Calculations on Fe substituting for Ga (Fe_Ga) in chalcopyrite silver gallium sulfide (on 1 of 8 sublattice sites) with r²SCAN yield a lattice parameter a of 5.744 Å, a lattice parameter c of 10.41 Å, an average nearest-neighbor distance at the 4-coordinate dopant site of 2.276 Å and a relative change in volume per atom of -0.218 %.